Q: What does r2SCAN meta-GGA give for intermetallic CuAuBi2 [P-3m1]?
A: The volume is 23.5 Å³/atom.

Task: estimate the DFT (PBEsol) result for ThBiSb (thorium bismuth antimonide) [I4/mmm].
Answer: product of λ and the phonons' mean square energy 29 meV² and logarithmic mean energy of the phonons that couple 8.9 meV